DFT results

Task: estimate the r2SCAN meta-GGA result for S substituting for F (site 1 of 2) in Ba2CdSe2F2 (P-4m2) (1 in 8).
Answer: energy of substitution 6.2 eV

Q: What does HSE06 hybrid DFT give for Bi substituting for As in CaIn2As2O7 (R32) (1 in 6)?
A: The calculated width of the largest electronic gap close to E_F is 4.001 eV and the calculated energy gap between occupied and unoccupied states is 4.001 eV.

Q: What does DFT (PBEsol) give for BaGe7As6P6 (P-1, no. 2) (remark: doubtful)?
A: The hole eff. mass (directional harmonic avg.) is 0.389 m₀.

Task: estimate the DFT (PBEsol) result for a neutral lithium vacancy defect (site 3 of 6) in Li14MnCuO9 (P3, no. 143) (25-atom cell) (remark: doubtful: the result may have an error that comes from the set-up or the analysis).
Answer: mean outward displacement of first-shell atoms from the defect site 0.177 Å

Q: What does r2SCAN meta-GGA give for a CoPdZn2(1 1 0) slab (P4/mmm, no. 123) (8.2 Å film)?
A: The magnetic moment per atom is 0.5 μB/atom.

Task: estimate the MS-PBEl result for a neutral gold vacancy defect in Y2AuZn (P4/mmm, no. 123) (32-atom cell).
Answer: electronic DOS in a window of about ±0.4 eV centered on the Fermi energy 0.687 states/eV per atom

Q: What does r²SCAN+rVV10 give for a two-dimensional crystal of ordered SnS0.5Se0.5 (Pmc21, no. 26) (2 layers) (remark: doubtful)?
A: The VBM depth below vacuum is 4.6 eV.

Q: What does r2SCAN meta-GGA give for Ti6In2O (P-3m1, no. 164)?
A: The unit-cell edge length a is 5.916 Å, the lattice parameter c is 4.787 Å, the density ρ is 6.098 g cm⁻³, the mean nearest-neighbor separation is 2.294 Å and the closest atom–atom distance is 2.112 Å.

Task: estimate the DFT-LDA result for Zn3CdSe8 (R-3).
Answer: cell volume per atom 21 Å3/atom

Q: What does r2SCAN meta-GGA give for a neutral nitrogen vacancy defect in Zr3PtN (Cmcm, no. 63) (30-atom cell)?
A: The electronic DOS in a window of about ±0.4 eV centered on the Fermi energy is 0.571 states/eV per atom.

Task: estimate the HSE06 hybrid DFT result for a neutral niobium-on-molybdenum antisite defect (site 4 of 4) in NbMo15 (Pm-3m, no. 221) (32-atom cell).
Answer: electronic DOS in a window of about ±0.4 eV centered on the Fermi energy 0.418 states/eV per atom

Q: What does r2SCAN meta-GGA give for CuBSSe (Cc, no. 9)?
A: The hole eff. mass (directional harmonic avg.) is 0.400 m₀.

Task: estimate the r2SCAN meta-GGA result for a neutral titanium vacancy defect in Ti4As3 (I-43d, no. 220) (28-atom cell).
Answer: electronic DOS in a window of about ±0.4 eV centered on the Fermi energy 0.715 states/eV per atom

Task: estimate the RS-DDH+SOC result for yttrium-site lutetium (site 2 of 2) in Y3Sc2Al2N7 (R-3m, no. 166) (1 in 9).
Answer: calculated width of the largest electronic gap close to E_F 0.941 eV and calculated energy gap between occupied and unoccupied states 0.941 eV

Q: What does DFT (PBEsol) give for Cd substituting for Al (next to 5 Al, 4 Ni, 4 Ru and 1 Ti) in TiRu2NiAl2 (P4mm) (1 in 8)?
A: The electronic DOS in a window of about ±0.4 eV centered on the Fermi energy is 0.461 states/eV per atom.

Task: estimate the r2SCAN meta-GGA result for Mn substituting for Nb in monoclinic AlNbO4 (C2/m) (1 in 6).
Answer: total magnetization of the cell 2 μB and largest atomic spin magnetic moment 1.881 μB